Computed values

With ωB97X-D3(BJ), we obtain for the gas-phase reaction MoH2Cp2 + HOSiH2OSiH2OH → MoH(OSiH2OSiH2OH)Cp2 + H2 (second reactant: a molecular model of a pair of neighbouring silanols; surface modeled: silica) a newly formed Mo–O bond distance in product 1 of 2.07 Å, a Mo–O Mayer bond order in the first product (new bond) of 0.56, a newly formed H–O bond distance in product 1 of 0.98 Å, a H–O Mayer bond order in the first product (new bond) of 0.90, a q_Mo (Hirshfeld, product 1) of 0.51 e and a bond length d_H-H (new bond in product 2) of 0.76 Å.
With PBE0-D3(BJ), we obtain for gaseous Mo(OtBu)4 (remark: a ground state's spin is unsure) a d_Mo-O (central atom-ligand bond) of 1.855 Å, an intrinsic atomic orbital charge on the central Mo of 1.27 e and a Bader partial charge on the Mo centre of 2.13 e.
Calculations on the gas-phase reaction MoH2Cp2 + Si(OH)(OSiH3)3 → MoH(OSi(OSiH3)3)Cp2 + H2 (second reactant: a molecular model of a lone silanol; surface modeled: silica) with ωB97X-D3(BJ) yield a newly formed Mo–O bond distance in product 1 of 2.07 Å, a Mo–O Mayer bond order in the first product (new bond) of 0.58, a q_Mo (Hirshfeld, product 1) of 0.51 e, a bond length d_H-H (new bond in product 2) of 0.76 Å and a second-product Mayer bond order for the new H-H bond of 1.00.
With ωB97X-D3(BJ), we obtain for the gas-phase oxygen atom transfer reaction MoO2Br2 + CO → MoOBr2 + CO2 a first reactant's reacting Mo–O bond length of 1.66 Å, a Mo–O Mayer bond order in the first reactant (reacting bond) of 2.00 and a Mo partial charge in the first reactant (Hirshfeld scheme) of 0.83 e.
Calculations on the second intermediate in the aqueous cleavage of the Mo-O bond of MoO2(OH)-OMoO2OH (a cluster model of MoO3) by HO2⁻ (keeping its O-O bond) (3 further explicit waters, etchant at 1 mol/L, a path on which the metal first binds the new group; at this point: with the bond whole and a new group other than water on the metal) with B3LYP-D4/C-PCM yield a Mo–O_LG distance (LG: leaving group) of 1.909 Å.
With B3LYP-D4/C-PCM, we obtain for TS3 for Mo–O bond cleavage in MoO2(OH)-OMoO2OH (MoO3 cluster model) by aqueous HF2⁻ (3 further explicit waters, etchant at 1 mol/L, a path on which the metal first binds the new group; at this point: Mo-O breaks) a Mo–O_LG distance (LG: leaving group) of 3.535 Å and a magnitude of the imaginary wavenumber of 42 cm⁻¹.
Calculations on the reactant complex of the gas-phase ligand exchange MoO2(acac)2 + AlH3 → MoH(O)2(acac) + AlH2(acac) (singlet; acac: acetylacetonate) with ωB97X-V yield a length of the Mo–O bond that is cleaved in the reaction of 1.95 Å, a Mo-O Mayer bond order (bond broken by the reaction) of 1.12, a length of the Al–H bond that is cleaved in the reaction of 1.61 Å, an Al-H Mayer bond order (bond broken by the reaction) of 0.92, a Mo-H bond distance (bond that forms during the reaction) of 3.81 Å and a Mayer bond index of the Mo-H bond that the reaction creates of 0.02.
With PBE0-D3(BJ), we obtain for gaseous MoOF3 a d_Mo-O (central atom-ligand bond) of 1.646 Å, a d_Mo-F (central atom-ligand bond) of 1.850 Å, an intrinsic atomic orbital charge on the central Mo of 1.93 e and a Bader partial charge on the Mo centre of 2.64 e.
With ωB97X-D3(BJ), we obtain for gaseous MoO2Cl(NMe2)⁺ (doublet, cation of: chloro(dimethylamido)dioxomolybdenum) a distance from the molybdenum centre to a ligand oxygen atom of 1.650 Å, a Mo–Cl distance of 2.214 Å, a Mo–N distance of 2.089 Å, an angle between the Mo–Cl and Mo–N bonds of 110 deg, a smallest angle between Mo–Cl and Mo–O bonds at the same Mo atom of 113 deg and a maximum Cl-Mo-O angle of 114 deg.
With ωB97X-D3(BJ), we obtain for gaseous MoO2Br⁺ (singlet, cation of: bromodioxomolybdenum) a distance from the molybdenum centre to a ligand oxygen atom of 1.636 Å, a Mo–Br distance of 2.323 Å, an angle between the Mo–Br and Mo–O bonds of 109 deg and a ∠O–Mo–O of 105 deg.
With ωB97X-D3(BJ), we obtain for gaseous MoOBr4 (name: tetrabromooxomolybdenum) a Mo–O distance of 1.627 Å, a distance from the molybdenum centre to a ligand bromine atom of 2.422 Å, a minimum Br-Mo-Br angle of 86 deg, a maximum Br-Mo-Br angle of 152 deg and an angle between the Mo–Br and Mo–O bonds of 104 deg.
Calculations on the gas-phase reaction Mo(N(CH3)2)4 + HOSiH2OSiH2OH → Mo(OSiH2OSiH2OH)(N(CH3)2)3 + HN(CH3)2 (second reactant: a molecular model of a pair of neighbouring silanols; surface modeled: silica) with ωB97X-D3(BJ) yield a newly formed Mo–O bond distance in product 1 of 1.92 Å, a Mo–O Mayer bond order in the first product (new bond) of 0.76, a q_Mo (Hirshfeld, product 1) of 0.69 e, a r(H–N) for the bond formed in the second product of 1.01 Å and a Mayer bond order between the newly bonded H and N atoms in the second product of 0.98.